Calculated properties

| Crystal | Case | experiment | Theory | Remark | ε(0) |
|---|---|---|---|---|---|
| zinc blende CdS | -1.5% biaxial strain in the (001) plane, other dimensions held | unstrained CdS (P63mc): static permittivity 8.7 (300 K) | DFT (PBE) | doubtful | 9.8 |